Co at the fcc Cu Σ9 (221)[1-10] symmetric tilt GB, optimal segregation site, A = 0.77 nm² per solute atom by DFT (r2SCAN) -> shortest Co-Cu distance from the solute 2.45 angstrom, Bader charge of the Co solute 0.20 e, Hirshfeld-projected local moment on the Co impurity atom 1.83 μ_B, Voronoi cell volume of the Co solute 11.4 Å^3